Calculations on TbCo2Ni3 (Cmmm) (+2% biaxial strain in the (100) plane, other dimensions held) with PBEsol yield an average DOS within approximately ±0.2 eV of the Fermi level of 1.820 states/eV per atom, a DOS spin polarization near E$_F$ of -75.91 %, a maximum spin magnetic moment on a single atom of 5.761 Bohr magnetons, an energy relative to the unstrained structure of 11.73 meV/atom and a direction-averaged in-plane stress σ$_{ip}$ (positive for tension) of 6.790 GPa.
Calculations on tetragonal Co$_6$Al$_2$C (P4/mmm) with PBE yield an average DOS within approximately ±0.2 eV of the Fermi level of 0.962 states/eV per atom, a DOS spin polarization near E$_F$ of -71.39 % and a maximum spin magnetic moment on a single atom of 1.138 Bohr magnetons.
With AM05, we obtain for rhombohedral ordered Sn$_{0.1}$Ge$_{0.9}$ (R3m) (-3.6% uniaxial strain along [1-100]) (remark: doubtful: the k-mesh, or the interpolation on it, may be too coarse) an average DOS within approximately ±0.2 eV of the Fermi level of 0.055 states/eV per atom.
With WC, we obtain for hexagonal ordered Ta$_{0.5}$Nb$_{0.5}$N (P-6m2) (+3.6% biaxial strain in the (10-10) plane) an average DOS within approximately ±0.2 eV of the Fermi level of 0.177 states/eV per atom and an average band velocity magnitude at E$_F$ of 4.183 10⁵ m/s.
With PBE, we obtain for B2 CoAl (Pm-3m) an average DOS within approximately ±0.2 eV of the Fermi level of 0.443 states/eV per atom and an average band velocity magnitude at E$_F$ of 3.066 10⁵ m/s.
Calculations on TaTiS4 (P-6m2) with PBE+D3(BJ) yield an average DOS within approximately ±0.2 eV of the Fermi level of 0.503 states/eV per atom.
With r2SCAN, we obtain for monoclinic Ta$_3$WC$_4$ (C2/m) (+3% biaxial strain in the (001) plane) an average DOS within approximately ±0.2 eV of the Fermi level of 0.369 states/eV per atom, an energy relative to the unstrained structure of 40.93 meV/atom and a direction-averaged in-plane stress σ$_{ip}$ (positive for tension) of 18.90 GPa.
With PBEsol, we obtain for rhombohedral AlNi$_2$Cu$_2$ (R-3m) an average DOS within approximately ±0.2 eV of the Fermi level of 0.642 states/eV per atom.
With PBEsol, we obtain for orthorhombic MoNbS$_4$ (Cmmm) an average DOS within approximately ±0.2 eV of the Fermi level of 0.639 states/eV per atom.
With r²SCAN+rVV10, we obtain for barium cobalt tungsten oxide (Ba₂CoWO₆) (Fm3̄m) (+0.75% (001) biaxial strain) (remark: doubtful: the cells may be in different spin or electronic states, so their differences needn't come from the stated change) an average DOS within approximately ±0.2 eV of the Fermi level of 0.301 states/eV per atom.
Calculations on ZrN (Fm-3m) (on the lattice of TiN) with PBEsol yield an average DOS within approximately ±0.2 eV of the Fermi level of 0.256 states/eV per atom, an average band velocity magnitude at E$_F$ of 12.28 10⁵ m/s, a G$_{VRH}$ of 267.9 GPa, a modulus of elasticity (Hill average) of 709.0 GPa, an elastic stiffness coefficient c$_{11}$ of 1513 GPa and an elastic stiffness coefficient c$_{12}$ of 247.2 GPa. In the lab, unstrained ZrN (fcc, Fm-3m) shows a Young's modulus of 510 GPa. In the lab, unstrained ZrN (rock salt, Fm-3m) shows a shear modulus of 153 GPa (average shear modulus).
Calculations on tetragonal ordered Sn$_{0.5}$Ge$_{0.5}$ (I-4m2) with PBE yield an average DOS within approximately ±0.2 eV of the Fermi level of 0.456 states/eV per atom.
With PBEsol, we obtain for rhombohedral Cd$_2$AsCl (R-3m) an average DOS within approximately ±0.2 eV of the Fermi level of 0.210 states/eV per atom and an average band velocity magnitude at E$_F$ of 5.670 10⁵ m/s.
Calculations on KLaRu2O6 (I-42m) (+1.5% biaxial strain in the (001) plane) with r2SCAN yield an average DOS within approximately ±0.2 eV of the Fermi level of 0.294 states/eV per atom, a DOS spin polarization near E$_F$ of -92.68 %, a maximum spin magnetic moment on a single atom of 1.401 Bohr magnetons, an energy relative to the unstrained structure of 5.324 meV/atom and a direction-averaged in-plane stress σ$_{ip}$ (positive for tension) of 4.741 GPa.
Calculations on hexagonal TiCoSi (P-62m) (+1% biaxial strain in the (0001) plane, other dimensions held) with PBE yield an average DOS within approximately ±0.2 eV of the Fermi level of 0.800 states/eV per atom, an energy relative to the unstrained structure of 3.433 meV/atom and a direction-averaged in-plane stress σ$_{ip}$ (positive for tension) of 3.973 GPa.
With PBE, we obtain for monoclinic Rh$_2$NiCu$_2$Al$_5$ (C2/m) (+1.6% uniaxial strain along [010]) an average DOS within approximately ±0.2 eV of the Fermi level of 0.315 states/eV per atom.
Calculations on monoclinic Ni$_3$Cd$_3$Te$_4$ (Pm) (-1.6% biaxial strain in the (010) plane) with r²SCAN+rVV10 yield an average DOS within approximately ±0.2 eV of the Fermi level of 0.457 states/eV per atom.
Calculations on tetragonal PtNi$_3$Al$_4$ (P4/mmm) with PBEsol yield an average DOS within approximately ±0.2 eV of the Fermi level of 0.410 states/eV per atom.
Calculations on a sheet of MnTe with PBEsol yield an average DOS within approximately ±0.2 eV of the Fermi level of 0.671 states/eV per atom, a DOS spin polarization near E$_F$ of 57.23 %, a mean 2D Young's modulus of 30.53 N/m and a maximum spin magnetic moment on a single atom of 1.561 Bohr magnetons.
With WC, we obtain for A15 Mo3Pt (Pm-3n) (-1.6% uniaxial strain along [111]) an average DOS within approximately ±0.2 eV of the Fermi level of 1.000 states/eV per atom.
Calculations on LaAg2 (P6/mmm) with r2SCAN yield an average DOS within approximately ±0.2 eV of the Fermi level of 0.767 states/eV per atom and an average band velocity magnitude at E$_F$ of 4.565 10⁵ m/s.
With r²SCAN+rVV10, we obtain for rock-salt HfN an average DOS within approximately ±0.2 eV of the Fermi level of 0.293 states/eV per atom and an average band velocity magnitude at E$_F$ of 11.27 10⁵ m/s.
With r2SCAN, we obtain for cubic MnGa (P2$_1$3) an average DOS within approximately ±0.2 eV of the Fermi level of 0.513 states/eV per atom, a DOS spin polarization near E$_F$ of -35.75 % and a maximum spin magnetic moment on a single atom of 3.091 Bohr magnetons.
Calculations on tetragonal ZrRuN$_2$ (P4/mmm) (on the lattice of ZrCrN2) with r2SCAN yield an average DOS within approximately ±0.2 eV of the Fermi level of 0.555 states/eV per atom, an average band velocity magnitude at E$_F$ of 3.457 10⁵ m/s, a DOS spin polarization near E$_F$ of -48.41 % and a maximum spin magnetic moment on a single atom of 0.344 Bohr magnetons.